DFT results

harmonic transition-state theory on RPBE//rev-vdW-DF2 predicts that the reaction CH3CH2OH* → CH3CH2O* + H* on Mo(110) precovered with 10.7 CO per nm² (1.12 nm² cell) (remark: the reactant is unbound in this method, so this means little) has a log10 of the forward rate constant in s⁻¹ (200 °C) of 8.3, a log10 of the forward rate constant in s⁻¹ (300 °C) of 9.1 and a log10 of the forward rate constant in s⁻¹ (400 °C) of 9.7. harmonic transition-state theory on rev-vdW-DF2 gives the reaction Rh(EtCp)* + H* → Rh* + EtCpH* on Rh(211) (EtCpH: 1-ethylcyclopentadiene) (remark: this method missed its lab check on barriers; an adsorbate's ring lies on the surface, and has nearly left its metal; the saddle is only one stage's, and another may be higher; DFT didn't follow the whole path; the saddle is mainly another motion than the bond's breaking) a log10 of the forward rate constant in s⁻¹ (200 °C, per site at unit coverages) of -0.6, a log10 of the forward rate constant in s⁻¹ (300 °C, per site at unit coverages) of 1.6 and a log10 of the forward rate constant in s⁻¹ (400 °C, per site at unit coverages) of 3.1. harmonic transition-state theory on r2SCAN+rVV10//rev-vdW-DF2 gives the reaction (EtCp)* → cyclo[C(CHCH3)CHCHCHCH]* + H* on Al-terminated Ni2Al3(10-11) (remark: the same calculation in rev-vdW-DF2 missed its lab check on barriers) a log10 of the forward rate constant in s⁻¹ (200 °C) of 2.8, a log10 of the forward rate constant in s⁻¹ (300 °C) of 4.6, a log10 of the forward rate constant in s⁻¹ (400 °C) of 5.9 and a log10 of the backward rate constant in s⁻¹ (300 °C, per site at unit coverages) of -0.3. harmonic transition-state theory on optB88-vdW//rev-vdW-DF2 predicts that the reaction Al(CH3)2(Cp)* → Al(CH3)2* + (Cp)* on Al-terminated D023-ZrAl3(110) (remark: the same calculation in rev-vdW-DF2 missed its lab check on barriers; the barrier may be far too high, as the path may not begin at the reactant's lowest pose) has a log10 of the forward rate constant in s⁻¹ (200 °C) of 8.6, a log10 of the forward rate constant in s⁻¹ (300 °C) of 9.4, a log10 of the forward rate constant in s⁻¹ (400 °C) of 9.9, a log10 of the backward rate constant in s⁻¹ (300 °C, per site at unit coverages) of 6.3 and a log10 of the reaction probability per collision from the gas (300 °C) of 0.0. harmonic transition-state theory on r2SCAN+rVV10//rev-vdW-DF2 gives the reaction SiC(CH3)(NCH3)2* → Me-amd* + Si* on Ni/Si-terminated NiSi(010) (axes b < a < c) (Me-amd: N,N'-dimethylacetamidinate) (remark: the same calculation in rev-vdW-DF2 missed its lab check on barriers; the surface itself rearranges; a pose that displaces a surface atom is lower) a log10 of the forward rate constant in s⁻¹ (200 °C) of 9.1, a log10 of the forward rate constant in s⁻¹ (300 °C) of 9.8 and a log10 of the forward rate constant in s⁻¹ (400 °C) of 10.3. harmonic transition-state theory on rev-vdW-DF2 predicts that CoH(PF3)* → Co(PF3)* + H* on Co/Si-terminated CoSi2(110) (remark: this method missed its lab check on barriers) has a log10 of the forward rate constant in s⁻¹ (200 °C) of 12.7, a log10 of the forward rate constant in s⁻¹ (300 °C) of 12.8, a log10 of the forward rate constant in s⁻¹ (400 °C) of 12.8 and a log10 of the backward rate constant in s⁻¹ (300 °C, per site at unit coverages) of 7.0. harmonic transition-state theory on r2SCAN+rVV10//rev-vdW-DF2 gives the reaction Al(hfac)Cl* → AlCl* + hfac* on Al/Cu-terminated θ-CuAl2(101) (hfac: hexafluoroacetylacetonate) (remark: the same calculation in rev-vdW-DF2 missed its lab check on barriers; the saddle has no imaginary mode on a rigid slab) a log10 of the forward rate constant in s⁻¹ (200 °C) of -2.7, a log10 of the forward rate constant in s⁻¹ (300 °C) of 0.2 and a log10 of the forward rate constant in s⁻¹ (400 °C) of 2.2. harmonic transition-state theory on RPBE//rev-vdW-DF2 gives the reaction H2* → 2 H* on Ru(10-15) precovered with 3.0 tmm per nm² (1.35 nm² cell, tmm: trimethylenemethane) (remark: the search may have missed a lower arrangement of the layer; no saddle was found on the path) a log10 of the forward rate constant in s⁻¹ (200 °C) of 12.9, a log10 of the forward rate constant in s⁻¹ (300 °C) of 13.0, a log10 of the forward rate constant in s⁻¹ (400 °C) of 13.1, a log10 of the backward rate constant in s⁻¹ (300 °C, per site at unit coverages) of 8.2 and a log10 of the reaction probability per collision from the gas (300 °C, if the layer doesn't block it) of -2.0. harmonic transition-state theory on r2SCAN+rVV10//rev-vdW-DF2 gives CH3C(CH3)N* → CH3C(CH2)N* + H* on η2-CuAl(001) (Al/Cu-terminated, axis convention b < c < a) (remark: the same calculation in rev-vdW-DF2 missed its lab check on barriers) a log10 of the forward rate constant in s⁻¹ (200 °C) of 0.3, a log10 of the forward rate constant in s⁻¹ (300 °C) of 2.3, a log10 of the forward rate constant in s⁻¹ (400 °C) of 3.7 and a log10 of the backward rate constant in s⁻¹ (300 °C, per site at unit coverages) of 3.0. harmonic transition-state theory on optB88-vdW//rev-vdW-DF2 gives CH3OH* → CH2OH* + H* on Hf/N-terminated HfN(100) (remark: the same calculation in rev-vdW-DF2 missed its lab check on barriers) a log10 of the forward rate constant in s⁻¹ (200 °C) of -2.5, a log10 of the forward rate constant in s⁻¹ (300 °C) of 0.0, a log10 of the forward rate constant in s⁻¹ (400 °C) of 1.7, a log10 of the backward rate constant in s⁻¹ (300 °C, per site at unit coverages) of -4.2 and a log10 of the reaction probability per collision from the gas (300 °C) of -8.2. harmonic transition-state theory on optB88-vdW//rev-vdW-DF2 gives the reaction MoI4* + SiI3* → MoI3* + SiI4* on Mo/Si-terminated tetragonal MoSi2(110) (remark: the same calculation in rev-vdW-DF2 missed its lab check on barriers; close to its periodic image, so may depend on the cell's size; no saddle was found on the path) a log10 of the forward rate constant in s⁻¹ (200 °C, per site at unit coverages) of 2.0, a log10 of the forward rate constant in s⁻¹ (300 °C, per site at unit coverages) of 4.1, a log10 of the forward rate constant in s⁻¹ (400 °C, per site at unit coverages) of 5.5 and a log10 of the backward rate constant in s⁻¹ (300 °C, per site at unit coverages) of 13.1. harmonic transition-state theory on RPBE//rev-vdW-DF2 predicts that the reaction Al(N(CH3)3)* → Al* + N(CH3)3* on Pt(111) has a log10 of the forward rate constant in s⁻¹ (200 °C) of -2.2, a log10 of the forward rate constant in s⁻¹ (300 °C) of 0.5, a log10 of the forward rate constant in s⁻¹ (400 °C) of 2.4 and a log10 of the backward rate constant in s⁻¹ (300 °C, per site at unit coverages) of 11.5. harmonic transition-state theory on RPBE//rev-vdW-DF2 predicts that the reaction Ir(C2H4)2(Cp)* → Ir(C2H4)(Cp)* + C2H4* on Ir(111) precovered with 1.2 (Cp) per nm² (periodic surface cell of 1.61 square nanometres) (remark: no saddle was found on the path; may be too fast, as any rise to the separated fragments isn't counted; the reactant is unbound in this method, so this means little) has a log10 of the forward rate constant in s⁻¹ (200 °C) of -1.7, a log10 of the forward rate constant in s⁻¹ (300 °C) of 1.5 and a log10 of the forward rate constant in s⁻¹ (400 °C) of 3.7. harmonic transition-state theory on rev-vdW-DF2 predicts that the reaction Si3H8* → SiH3SiHSiH3* + H* on Si-terminated PtSi(011) (axes b < a < c) precovered with 4.4 PF3 per nm² (periodic surface cell of 1.58 square nanometres) (remark: this method missed its lab check on clean surfaces' barriers; the layer has a lower arrangement that the search missed; the search may have missed a lower arrangement of the layer; may be too fast, as any rise to the separated fragments isn't counted) has a log10 of the forward rate constant in s⁻¹ (200 °C) of 8.6, a log10 of the forward rate constant in s⁻¹ (300 °C) of 9.0, a log10 of the forward rate constant in s⁻¹ (400 °C) of 9.3 and a log10 of the reaction probability per collision from the gas (300 °C, if the layer doesn't block it) of -3.4. harmonic transition-state theory on r2SCAN+rVV10//rev-vdW-DF2 gives the reaction CH2CHCH* → CHCHCH* + H* on Al-terminated NiAl(100) (remark: the same calculation in rev-vdW-DF2 missed its lab check on barriers) a log10 of the forward rate constant in s⁻¹ (200 °C) of 5.3, a log10 of the forward rate constant in s⁻¹ (300 °C) of 6.8, a log10 of the forward rate constant in s⁻¹ (400 °C) of 7.8 and a log10 of the backward rate constant in s⁻¹ (300 °C, per site at unit coverages) of -1.6. harmonic transition-state theory on optB88-vdW//rev-vdW-DF2 gives the dissociation of CH2N* into HCN* and H* on the Si-terminated Mo3Si(110) surface precovered with 17.7 Si atoms/nm² (periodic surface cell of 1.35 square nanometres) (remark: the same calculation in rev-vdW-DF2 missed its lab check on clean surfaces' barriers; the surface itself rearranges; the layer rearranges into a higher form than its reference, and a lower one may exist; the search may have missed a lower arrangement of the layer) a log10 of the forward rate constant in s⁻¹ (200 °C) of -0.6, a log10 of the forward rate constant in s⁻¹ (300 °C) of 1.9 and a log10 of the forward rate constant in s⁻¹ (400 °C) of 3.7.